Crystal; Space group; System; Method; Result
Sr4PbS5; I4/m, #87; (110) slab, 13.3 Å thick layer; PBEsol; ionization potential (IP) 4.00 eV
Zr2N2Te; P63/mmc, #194; Te-site Cl (Cl(Te)), substituted fraction x = 1/6; PBEsol; substitution energy -1.24 eV
MoPtPdNi; P4mm, #99; (110) slab, 7.7 Å thick layer; HISS+SOC; theoretical bandgap 0.00 eV
Hf2MnRh; P4/mmm, #123; neutral Rh-on-Mn antisite defect (Rh(Mn)), 32-atom supercell; PBEsol; D(E) averaged from about 0.4 eV below to about 0.4 eV above E_F 0.524 states/eV per atom